## interstitial O in amorphous InGaZnO4 (cooling rate of 270 × 10¹² K/s)
HISS results
remark: a learned potential made the glass; not checked against measurements, and a related check on crystals missed
SD over sites of the (0/-2) CTL above the VBM: 0.27 eV